thermal ALD of RuAl on Al/Ru-terminated RuAl(110) from Ru(Me-amd)2(CO)2, then Al(C2H5)3, doses: 10 Pa for 2 s then 100 Pa for 10 s, with 5 s purges, Me-amd: N,N'-dimethylacetamidinate
functional: a mean-field microkinetic model on r2SCAN+rVV10//rev-vdW-DF2 (worse than guessing on published processes)
remark: this model missed its lab check; the precursor already loosens a ligand as it lands; the model has no sink for the precursor's carbon, so any that stays limits growth; the slab's lower magnetic state isn't used; no growth of RuAl, with solid Al2O3 favoured; that may be false, as this functional puts deposition too far uphill
net Al atom uptake per ALD cycle at 100 °C: 0.00 atoms/nm²
net Ru atom uptake per ALD cycle at 100 °C: 0.00 atoms/nm²